## GeH₄ on clean In₀.₅Ga₀.₅As(110), coverage 0.69 × 10¹⁴ cm⁻², molecular state
r2SCAN+rVV10 results
remark: the alloy is an ordered stand-in
length of the shortest adsorbate-to-surface H-In bond: 2.32 Å
largest Δd(Ge-H) on adsorption: 0.030 Å